## Si₂H₆ on the Si₀.₅Ge₀.₅(100) surface bearing OH on Si and H on Ge of every dimer in the alternate-side configuration, associative (non-dissociative) adsorption at 0.82 nm⁻²
r2SCAN+rVV10 results
remark: one random arrangement of the alloy; at best metastable, as a reacted form is lower in r2SCAN+rVV10
shortest nonbonded distance from adsorbate Si to surface O: 2.98 Å
largest change in Si-H bond length on adsorption: 0.011 Å
largest change in Si-Si bond length on adsorption: 0.008 Å